Simulation summary

IrF₄ adsorbed on Si-terminated IrSi(011) (axes b < a < c) was studied in rev-vdW-DF2 (remark: some starts fell apart, so it may be short-lived), where its ΔZPVE on adsorption equals 0.01 eV, its sum of net atomic Bader charges over the adsorbate equals -1.75 e, its work function change upon adsorption at one adsorbate per 1.57 nm² equals 0.36 eV and its wavenumber of the stiffest harmonic adsorbate mode equals 558 cm^-1.

Ru(dmbd)(CO)3 adsorbed on Al-terminated RuAl(100) (dmbd: 2,3-dimethylbutadiene) was studied in rev-vdW-DF2, where its ΔZPVE on adsorption equals -0.02 eV, its sum of net atomic Bader charges over the adsorbate equals -2.03 e, its work function change upon adsorption at one adsorbate per 1.61 nm² equals -0.06 eV and its wavenumber of the stiffest harmonic adsorbate mode equals 3108 cm^-1.

CH₂NH on Al/Sc-terminated Al₃Sc(111) was studied in rev-vdW-DF2, where its ΔZPVE on adsorption equals 0.04 eV, its sum of net atomic Bader charges over the adsorbate equals -1.45 e, its work function change upon adsorption at one adsorbate per 1.16 nm² equals -0.38 eV and its wavenumber of the stiffest harmonic adsorbate mode equals 3362 cm^-1.

CH₂CNH surface species on a CoSi₂(111) slab with silicon termination was studied in rev-vdW-DF2, where its ΔZPVE on adsorption equals 0.1 eV, its sum of net atomic Bader charges over the adsorbate equals -1.17 e, its work function change upon adsorption at one adsorbate per 1.12 nm² equals -0.72 eV and its wavenumber of the stiffest harmonic adsorbate mode equals 3337 cm^-1.